We ran optB86b-vdW on KBrCl₆ in C2/m (remark: doubtful) and found that its reciprocal of the direction-averaged inverse hole effective mass is 1.459 m0.

When C₁₀H₁₂O₈ in P1̄ (at 4 gigapascals) is calculated with HSE06+D3, the calculated lowest direct bandgap is 4.514 eV.

We ran r2SCAN on Ta₇Co₆ in R3̄m (+1% biaxial strain in (0001), no Poisson relaxation) and found that its near-Fermi-level density of states (DOS, window half-width ≈ 0.4 eV) is 0.986 states/eV per atom, its energy difference ΔE with respect to the unstrained lattice is 4.717 meV atom⁻¹ and its average in-plane stress (tensile positive) is 5.396 GPa.

When WAu₃ in Pmmn is calculated with AM05, the near-Fermi-level density of states (DOS, window half-width ≈ 0.2 eV) is 1.084 states/eV per atom.